Simulation summary

amorphous Ga-Zn oxide (Ga:Zn = 2:1), Zn atom (bonded to 4 O; 3.70 Å from the defect) at an O vacancy (charge +2; the missing O was bonded to 2 Ga and 1 Zn; nearest metals Ga at 2.0 Å, Ga at 2.4 Å, Zn at 2.9 Å, Ga at 3.0 Å and Zn at 3.7 Å) by HSE06 on r2SCAN geometries (remark: such values missed their lab check; a learned potential made the glass; includes a lasting rearrangement of the glass) -> ⁶⁷Zn quadrupolar coupling constant C_Q 23.9 MHz